Computed values

At the r²SCAN shifted to the HSE06 gap level, trigonal MgHgZnF₆ [#163] shows a direct absorption edge (α = 1 μm⁻¹) of 5.31 eV, a calculated optical absorption onset relative to Eg of 0.84 eV, a direct absorption edge (α = 10 μm⁻¹) of 6.02 eV, a direct absorption coefficient at 589 nm of 0.00 per μm and a η_max of an ideal 0.5 μm thick solar cell (direct transitions only) of 0.0 %.
According to r²SCAN+U shifted to the HSE06 gap, Rb2KCeF6 [P21/c] has a direct absorption edge (α = 1 μm⁻¹) of 5.44 eV, a calculated optical absorption onset relative to Eg of 1.54 eV, a direct absorption edge (α = 10 μm⁻¹) of 9.35 eV, a direct absorption coefficient at 589 nm of 0.00 per μm and a η_max of an ideal 0.5 μm thick solar cell (direct transitions only) of 0.0 %.
According to r²SCAN+U shifted to the HSE06 gap, MnInF4 [P-1] has a direct absorption edge (α = 1 μm⁻¹) of 3.23 eV, a calculated optical absorption onset relative to Eg of 0.05 eV, a direct absorption edge (α = 10 μm⁻¹) of 3.47 eV, a direct absorption coefficient at 589 nm of 0.00 per μm and a η_max of an ideal 0.5 μm thick solar cell (direct transitions only) of 2.6 %.
According to r²SCAN+U shifted to the HSE06 gap, rhombohedral RbCrF₆ [#148] has a direct absorption edge (α = 1 μm⁻¹) of 2.94 eV, a calculated optical absorption onset relative to Eg of 0.11 eV, a direct absorption edge (α = 10 μm⁻¹) of 4.52 eV, a direct absorption coefficient at 589 nm of 0.00 per μm and a η_max of an ideal 0.5 μm thick solar cell (direct transitions only) of 2.6 %.
At the r²SCAN+rVV10 shifted to the HSE06 gap level, tetragonal Np(BH₄)₄ [#137] shows a direct absorption edge (α = 1 μm⁻¹) of 5.25 eV, a calculated optical absorption onset relative to Eg of 1.41 eV, a direct absorption edge (α = 10 μm⁻¹) of 5.89 eV, a direct absorption coefficient at 589 nm of 0.00 per μm and a η_max of an ideal 0.5 μm thick solar cell (direct transitions only) of 0.0 %.
At the r²SCAN+rVV10 shifted to the HSE06 gap level, tetragonal Rb₂PtCl₄ (rubidium tetrachloroplatinate) [#123] shows a direct absorption edge (α = 1 μm⁻¹) of 5.35 eV, a calculated optical absorption onset relative to Eg of 1.85 eV, a direct absorption edge (α = 10 μm⁻¹) of 5.73 eV, a direct absorption coefficient at 589 nm of 0.00 per μm and a η_max of an ideal 0.5 μm thick solar cell (direct transitions only) of 0.0 %.
At the r²SCAN shifted to the HSE06 gap level, rhombohedral Na₂LiIrCl₆ [#146] shows a direct absorption edge (α = 1 μm⁻¹) of 3.91 eV, a calculated optical absorption onset relative to Eg of 0.04 eV, a direct absorption edge (α = 10 μm⁻¹) of 4.03 eV, a direct absorption coefficient at 589 nm of 0.00 per μm and a η_max of an ideal 0.5 μm thick solar cell (direct transitions only) of 0.1 %.
According to r²SCAN shifted to the HSE06 gap+SOC, trigonal Rb₂Pb₂Ti₂O₇ [#164] has a direct absorption edge (α = 1 μm⁻¹) of 4.26 eV, a calculated optical absorption onset relative to Eg of 0.16 eV, a direct absorption edge (α = 10 μm⁻¹) of 4.55 eV, a direct absorption coefficient at 589 nm of 0.00 per μm and a η_max of an ideal 0.5 μm thick solar cell (direct transitions only) of 0.0 %.
At the r²SCAN shifted to the HSE06 gap level, monoclinic Na₃DyEr₂S₆ [#12] (remark: 4f levels left out) shows a direct absorption edge (α = 1 μm⁻¹) of 4.09 eV, a calculated optical absorption onset relative to Eg of 0.86 eV, a direct absorption edge (α = 10 μm⁻¹) of 4.15 eV, a direct absorption coefficient at 589 nm of 0.00 per μm and a η_max of an ideal 0.5 μm thick solar cell (direct transitions only) of 0.0 %.
According to r²SCAN+rVV10 shifted to the HSE06 gap, monoclinic C₁₂H₉FOS₂ [#4] has a direct absorption edge (α = 1 μm⁻¹) of 3.15 eV, a calculated optical absorption onset relative to Eg of 0.02 eV, a direct absorption edge (α = 10 μm⁻¹) of 3.20 eV, a direct absorption coefficient at 589 nm of 0.00 per μm and a η_max of an ideal 0.5 μm thick solar cell (direct transitions only) of 2.4 %.
At the r²SCAN+U+rVV10 shifted to the HSE06 gap level, rhombohedral CrF₃·3H₂O [#160] shows a direct absorption edge (α = 1 μm⁻¹) of 5.91 eV, a calculated optical absorption onset relative to Eg of 0.19 eV, a direct absorption edge (α = 10 μm⁻¹) of 7.85 eV, a direct absorption coefficient at 589 nm of 0.00 per μm and a η_max of an ideal 0.5 μm thick solar cell (direct transitions only) of 0.0 %.
According to r²SCAN shifted to the HSE06 gap, tetragonal Ca₂SeS [#129] has a direct absorption edge (α = 1 μm⁻¹) of 3.88 eV, a calculated optical absorption onset relative to Eg of 0.77 eV, a direct absorption edge (α = 10 μm⁻¹) of 4.16 eV, a direct absorption coefficient at 589 nm of 0.00 per μm and a η_max of an ideal 0.5 μm thick solar cell (direct transitions only) of 0.5 %.
At the r²SCAN shifted to the HSE06 gap level, tetragonal BaCaSc₂F₁₀ [#139] shows a direct absorption edge (α = 1 μm⁻¹) of 8.59 eV, a calculated optical absorption onset relative to Eg of 0.03 eV, a direct absorption edge (α = 10 μm⁻¹) of 8.69 eV, a direct absorption coefficient at 589 nm of 0.00 per μm and a η_max of an ideal 0.5 μm thick solar cell (direct transitions only) of 0.0 %.
According to r²SCAN shifted to the HSE06 gap, rhombohedral LaSb₅O₁₂ [#166] has a direct absorption edge (α = 1 μm⁻¹) of 4.95 eV, a calculated optical absorption onset relative to Eg of 0.25 eV, a direct absorption edge (α = 10 μm⁻¹) of 4.96 eV, a direct absorption coefficient at 589 nm of 0.00 per μm and a η_max of an ideal 0.5 μm thick solar cell (direct transitions only) of 0.0 %.
According to r²SCAN+rVV10 shifted to the HSE06 gap, monoclinic MgICl [#12] has a direct absorption edge (α = 1 μm⁻¹) of 5.09 eV, a calculated optical absorption onset relative to Eg of 0.35 eV, a direct absorption edge (α = 10 μm⁻¹) of 5.87 eV, a direct absorption coefficient at 589 nm of 0.00 per μm and a η_max of an ideal 0.5 μm thick solar cell (direct transitions only) of 0.0 %.
According to r²SCAN+rVV10 shifted to the HSE06 gap, C13H14Cl2SiZr [P-1] has a direct absorption edge (α = 1 μm⁻¹) of 3.73 eV, a calculated optical absorption onset relative to Eg of 0.03 eV, a direct absorption edge (α = 10 μm⁻¹) of 4.29 eV, a direct absorption coefficient at 589 nm of 0.00 per μm and a η_max of an ideal 0.5 μm thick solar cell (direct transitions only) of 0.5 %.
At the r²SCAN shifted to the HSE06 gap level, Tl2ReF6 [P-3m1] shows a direct absorption edge (α = 1 μm⁻¹) of 4.12 eV, a calculated optical absorption onset relative to Eg of 0.08 eV, a direct absorption edge (α = 10 μm⁻¹) of 6.65 eV, a direct absorption coefficient at 589 nm of 0.00 per μm and a η_max of an ideal 0.5 μm thick solar cell (direct transitions only) of 0.0 %.
At the r²SCAN shifted to the HSE06 gap level, orthorhombic CsTlCuF₆ [#74] shows a direct absorption edge (α = 1 μm⁻¹) of 3.46 eV, a calculated optical absorption onset relative to Eg of 0.32 eV, a direct absorption edge (α = 10 μm⁻¹) of 3.57 eV, a direct absorption coefficient at 589 nm of 0.00 per μm and a η_max of an ideal 0.5 μm thick solar cell (direct transitions only) of 1.3 %.
According to r²SCAN+U shifted to the HSE06 gap, monoclinic Cs₄UBr₇ [#12] has a direct absorption edge (α = 1 μm⁻¹) of 2.81 eV, a calculated optical absorption onset relative to Eg of 0.00 eV, a direct absorption edge (α = 10 μm⁻¹) of 5.60 eV, a direct absorption coefficient at 589 nm of 0.00 per μm and a η_max of an ideal 0.5 μm thick solar cell (direct transitions only) of 6.1 %.
At the r²SCAN+U shifted to the HSE06 gap level, orthorhombic CaMo₂O(PO₄)₂ [#62] shows a direct absorption edge (α = 1 μm⁻¹) of 3.34 eV, a calculated optical absorption onset relative to Eg of 0.49 eV, a direct absorption edge (α = 10 μm⁻¹) of 5.11 eV, a direct absorption coefficient at 589 nm of 0.00 per μm and a η_max of an ideal 0.5 μm thick solar cell (direct transitions only) of 1.5 %.
At the r²SCAN shifted to the HSE06 gap level, KLaMo2O8 [P-3m1] shows a direct absorption edge (α = 1 μm⁻¹) of 5.68 eV, a calculated optical absorption onset relative to Eg of 0.04 eV, a direct absorption edge (α = 10 μm⁻¹) of 5.81 eV, a direct absorption coefficient at 589 nm of 0.00 per μm and a η_max of an ideal 0.5 μm thick solar cell (direct transitions only) of 0.0 %.
According to r²SCAN shifted to the HSE06 gap, orthorhombic Ca₂Ga₂Sn₂O₉ [#60] has a direct absorption edge (α = 1 μm⁻¹) of 4.53 eV, a calculated optical absorption onset relative to Eg of 0.29 eV, a direct absorption edge (α = 10 μm⁻¹) of 5.23 eV, a direct absorption coefficient at 589 nm of 0.00 per μm and a η_max of an ideal 0.5 μm thick solar cell (direct transitions only) of 0.0 %.
According to r²SCAN+rVV10 shifted to the HSE06 gap, orthorhombic Rb₃AgS₂ [#72] has a direct absorption edge (α = 1 μm⁻¹) of 3.67 eV, a calculated optical absorption onset relative to Eg of 0.78 eV, a direct absorption edge (α = 10 μm⁻¹) of 4.04 eV, a direct absorption coefficient at 589 nm of 0.00 per μm and a η_max of an ideal 0.5 μm thick solar cell (direct transitions only) of 1.0 %.
According to r²SCAN shifted to the HSE06 gap, rhombohedral Cs₂Pb(CO₃)₂ [#166] has a direct absorption edge (α = 1 μm⁻¹) of 5.55 eV, a calculated optical absorption onset relative to Eg of 0.34 eV, a direct absorption edge (α = 10 μm⁻¹) of 5.79 eV, a direct absorption coefficient at 589 nm of 0.00 per μm and a η_max of an ideal 0.5 μm thick solar cell (direct transitions only) of 0.0 %.
At the r²SCAN+rVV10 shifted to the HSE06 gap level, triclinic C₁₅H₁₉CuN₃O₂ [#2] shows a direct absorption edge (α = 1 μm⁻¹) of 2.83 eV, a calculated optical absorption onset relative to Eg of 0.04 eV, a direct absorption edge (α = 10 μm⁻¹) of 3.62 eV, a direct absorption coefficient at 589 nm of 0.00 per μm and a η_max of an ideal 0.5 μm thick solar cell (direct transitions only) of 2.8 %.
According to r²SCAN shifted to the HSE06 gap, tetragonal Zn₅SeS₄ [#119] has a direct absorption edge (α = 1 μm⁻¹) of 3.10 eV, a calculated optical absorption onset relative to Eg of 0.05 eV, a direct absorption edge (α = 10 μm⁻¹) of 4.36 eV, a direct absorption coefficient at 589 nm of 0.00 per μm and a η_max of an ideal 0.5 μm thick solar cell (direct transitions only) of 3.5 %.
According to r²SCAN+rVV10 shifted to the HSE06 gap, triclinic C₁₈H₃₂N₈O₂ [#2] has a direct absorption edge (α = 1 μm⁻¹) of 4.38 eV, a calculated optical absorption onset relative to Eg of 0.75 eV, a direct absorption edge (α = 10 μm⁻¹) of 4.46 eV, a direct absorption coefficient at 589 nm of 0.00 per μm and a η_max of an ideal 0.5 μm thick solar cell (direct transitions only) of 0.1 %.
According to r²SCAN shifted to the HSE06 gap, monoclinic Ga₈O₅(BO₄)(BO₃)₃ [#8] has a direct absorption edge (α = 1 μm⁻¹) of 5.87 eV, a calculated optical absorption onset relative to Eg of 1.05 eV, a direct absorption edge (α = 10 μm⁻¹) of 7.01 eV, a direct absorption coefficient at 589 nm of 0.00 per μm and a η_max of an ideal 0.5 μm thick solar cell (direct transitions only) of 0.0 %.
According to r²SCAN+rVV10 shifted to the HSE06 gap, monoclinic C₄H₁₈Cl₃GdN₆O₈ [#15] has a direct absorption edge (α = 1 μm⁻¹) of 6.23 eV, a calculated optical absorption onset relative to Eg of 0.01 eV, a direct absorption edge (α = 10 μm⁻¹) of 6.75 eV, a direct absorption coefficient at 589 nm of 0.00 per μm and a η_max of an ideal 0.5 μm thick solar cell (direct transitions only) of 0.0 %.
At the r²SCAN+rVV10 shifted to the HSE06 gap level, orthorhombic KTl₂NbO₄ [#31] shows a direct absorption edge (α = 1 μm⁻¹) of 3.78 eV, a calculated optical absorption onset relative to Eg of 0.83 eV, a direct absorption edge (α = 10 μm⁻¹) of 3.98 eV, a direct absorption coefficient at 589 nm of 0.00 per μm and a η_max of an ideal 0.5 μm thick solar cell (direct transitions only) of 0.5 %.
At the r²SCAN+rVV10 shifted to the HSE06 gap level, monoclinic NaGdIn₂Br₆ [#5] shows a direct absorption edge (α = 1 μm⁻¹) of 3.68 eV, a calculated optical absorption onset relative to Eg of 0.14 eV, a direct absorption edge (α = 10 μm⁻¹) of 4.59 eV, a direct absorption coefficient at 589 nm of 0.00 per μm and a η_max of an ideal 0.5 μm thick solar cell (direct transitions only) of 0.5 %.
At the r²SCAN shifted to the HSE06 gap level, orthorhombic KNa₂AlO₃ [#62] shows a direct absorption edge (α = 1 μm⁻¹) of 5.03 eV, a calculated optical absorption onset relative to Eg of 0.20 eV, a direct absorption edge (α = 10 μm⁻¹) of 6.09 eV, a direct absorption coefficient at 589 nm of 0.00 per μm and a η_max of an ideal 0.5 μm thick solar cell (direct transitions only) of 0.0 %.